Within PET-OMAD-S (machine-learned potential), cubic WN (F$\bar{4}$3m) is found to have an energy relative to the WC-type phase of 355.6 meV per atom.

zinc-blende NbN was studied in revPBE (remark: doubtful: it includes the strain energy of another functional's geometry), where its energy relative to the WC-type phase equals 396.9 meV per atom.

Within PET-OMat-S (machine-learned potential), cubic WP (F$\bar{4}$3m) is found to have an energy relative to the WC-type phase of 978.4 meV per atom.